Calculated properties

GaZn3RbS5 (P222_1) by r²SCAN => E_form -1.04 eV per atom
Be3Zr2O7 (P-421m) by HSE06 => calculated Eg^dir 5.42 eV, calculated fundamental gap including spin–orbit effects 5.34 eV
Mo3Nb2O14 (R-3m) by HSE06 => net magnetization 0.00 μ_B/atom
Ga2ZnSe2S2 (P-42m) by r2SCAN+rVV10 => ρ 4.61 g cm⁻³, ΔE vs. competing phases 18 meV atom⁻¹, cohesive energy (E_coh) 3.57 eV per atom
Au2V4C2N (P-3m1) by r²SCAN => compression modulus 214 GPa
MnMg7O8 (Fm-3m), neutral Mn vacancy by r2SCAN+U => M_tot(with vacancy) − M_tot(pristine) 3 Bohr magnetons
MgV2O6 (P-1) by r2SCAN+U => calculated bandgap 3.55 eV
lithium aluminum disulfide (P-4m2) by r2SCAN+rVV10 => ρ 2.11 g cm⁻³, cohesive energy (E_coh) 4.33 eV per atom
Bi2Se3 (P321) by vdW-DF3-opt2 => ρ 7.19 g cm⁻³, ΔE vs. competing phases 17 meV atom⁻¹; vs experimental value: Bi2Se3 (R-3m): density = 7.27 g/cm³ (solid at its melting point)
Be2ZnS3 (Cmc2_1) by r2SCAN, without spin-orbit coupling, over all directions => conduction-band effective mass 0.52 m_e
Ca7Ag24ZnF48 (Cmm2) by r²SCAN => ρ 5.18 g cm⁻³, ΔE vs. competing phases 63 meV atom⁻¹, cohesive energy (E_coh) 3.61 eV per atom
paramontroseite vanadium dioxide by r2SCAN+U => E_form -2.41 eV per atom; vs experimental value: V2O4 (α, P21/c): formation enthalpy = -341.1 kcal/mol (298 K)